| compound | space group | case | theory | remark | result |
|---|---|---|---|---|---|
| BaPt3(11-20) surface | R-3m, rhombohedral | film thickness 6.8 Å | DFT-r2SCAN | - | workfunction 3.81 eV |
| MnFeAs(110) surface | F-43m, cubic | film thickness 5.7 Å | PBEsol+SOC | doubtful | workfunction 4.52 eV |
| Sc2SnN | - | (11-20) film, about 10 Å thick (on the ordered crystal's own axes), with Lu for the outermost Sc | HSEsol | - | electronic density of states near the Fermi level (within about 0.2 eV) 0.363 states/eV per atom |
| TiTaNi2Al2Si2 | Pmm2, orthorhombic | - | DFT-PBEsol | doubtful: the cell and its end members may not have kept one structure | alloy formation enthalpy from the Pmm2 parent compounds TiTaNi2Al4 and TiTaNi2Si4 25.51 meV per atom |
| Hf2AsP | P63/mmc, hexagonal | - | WC | - | electronic density of states near the Fermi level (within about 0.2 eV) 0.228 states/eV per atom |
| ScRu6P4 | P-6m2, hexagonal | neutral H in an interstitial position (H_i), 33-atom supercell | DFT-r2SCAN | - | largest displacement of a host atom 0.261 Å |
| MgVI4 | R-3m, rhombohedral | Ba-for-Mg substitution (Ba_Mg), 1 out of 4 | HSE06+D3(BJ) | - | computed max. energy gap near EF 3.695 eV; computed highest occupied to lowest unoccupied eigenvalue gap 3.695 eV; net spin magnetic moment per cell 12 μB; largest local spin magnetic moment μ_spin 2.858 μB |
| Ba2SrNBi | P4/mmm, tetragonal | - | DFT-PBEsol | - | computed highest occupied to lowest unoccupied eigenvalue gap 0.000 eV |
| MgSc4PdCu2 | R-3m, rhombohedral | Au-for-Pd substitution (Au_Pd), 1 out of 4 | r²SCAN-L | - | electronic density of states near the Fermi level (within about 0.4 eV) 0.839 states/eV per atom |
| Ge6TeS5 | Cm, monoclinic | - | DFT-PBEsol | - | V/N 20.6 Å³/atom |
| Mg2YPd | Cmcm | (001) surface, 4.1 Å film | PET-OMat-S (machine-learned potential) | - | γ_surf 0.93 J/m2 |
| Lu2HfIn5 | Cmmm, orthorhombic | - | optB88-vdW | doubtful: it includes the strain energy of another functional's geometry | formation enthalpy -0.25 eV per atom |
| VNi2Zn | P4/mmm | Cd substituting for Zn, 1 in 8 | r²SCAN+SOC | - | electronic density of states near the Fermi level (within about 0.4 eV) 0.694 states/eV per atom |
| Nb6FeSn | Pm-3, cubic | Co-for-Fe substitution (Co_Fe), 1 out of 4 | DFT-r2SCAN | doubtful | substitutional energy -1.89 eV |
| ScAlN2 | Pm, monoclinic | neutral Al-site vacancy (V_Al) (site 3 of 4), 32-atom cell, μi = μi(pure element) | PET-OMat-S (machine-learned potential) | doubtful: the cell, or its vacuum, may be too small for this result | defect formation enthalpy ΔHf 7.98 eV |
| Ca2AgCu2(010) surface | C2/c, monoclinic | film thickness 5.6 Å | DFT-r2SCAN | - | workfunction 3.06 eV |
| CsYMnBr6(11-20) surface | P312, trigonal | film thickness 10.5 Å | DFT-r2SCAN | - | γ_surf 0.19 J/m2 |
| Cs3RbF8 | Immm, orthorhombic | - | DFT-HSE06 | - | electronic density of states near the Fermi level (within about 0.4 eV) 0.508 states/eV per atom; alloy formation enthalpy from the I4/mmm parent compounds CsF2 and RbF2 3.798 meV per atom |
| Sc6Au5Ga(010) surface | Cmmm, orthorhombic | film thickness 7.1 Å | vdW-DF3-opt1 | doubtful | electronic density of states near the Fermi level (within about 0.2 eV) 0.919 states/eV per atom |
| Nb5Ga3(101) surface | I4/mcm, tetragonal | film thickness 9.0 Å | DFT-PBEsol | - | γ_surf 2.33 J/m2 |
| germanium disulfide(100) surface | Fdd2, orthorhombic | film thickness 11.9 Å | TPSS | doubtful: the cells may differ in a second way, such as a distortion that only some of them made, so their differences needn't come from the stated change | electron affinity 4.32 eV |
| CoSn4(010) surface | Ccce, orthorhombic | film thickness 11.5 Å | DFT-PBEsol | - | average distance from each atom to its closest neighbor 2.639 Å; vertical distance between the film's topmost and bottommost nuclei 8.585 Å; closest atom–atom distance 2.605 Å |
| KLi2F3 | I4/mmm | (100) surface, 5.6 Å film | DFT-PBEsol | - | electron affinity 1.04 eV |
| Ag3CuAl3 | I4mm, tetragonal | - | DFT-r2SCAN | - | lattice constant a 2.976 Å; c-axis lattice parameter 24.43 Å; density 7.185 g cm⁻³; average distance from each atom to its closest neighbor 2.692 Å; closest atom–atom distance 2.489 Å |
| rubidium perrhenate(001) surface | I41/a, tetragonal | film thickness 13.0 Å | DFT-r2SCAN | - | electron affinity 3.10 eV |
| TiNbCAs(11-20) surface | P-6m2, hexagonal | film thickness 4.9 Å | optB88-vdW | doubtful: it includes the strain energy of another functional's geometry | γ_surf 2.34 J/m2 |
| SrBiBS4 | C2/m | - | TASK | - | orientationally averaged effective hole mass (harmonic average) 0.667 mₑ |
| InGa2PSb2(010) surface | Cm, monoclinic | film thickness 8.5 Å | DFT-HSE06 | - | computed E_gap 1.47 eV |
| NbPt12Zn3 | P4/mmm | - | r²SCAN+rVV10 | - | electronic density of states near the Fermi level (within about 0.4 eV) 0.623 states/eV per atom |
| Y2MnAsO8(100) surface | I-4m2, tetragonal | film thickness 10.6 Å | DFT-r2SCAN | - | computed E_gap 1.24 eV |
| MoRu2(110) surface | C2/m, monoclinic | film thickness 10.5 Å | DFT-r2SCAN | - | average distance from each atom to its closest neighbor 2.540 Å; vertical distance between the film's topmost and bottommost nuclei 9.752 Å; closest atom–atom distance 2.405 Å |
| Ba2TiNbO6 | P4/mmm, tetragonal | neutral Nb interstitial (Nb_i), 30-atom supercell | DFT-r2SCAN | - | largest displacement of a host atom 0.470 Å |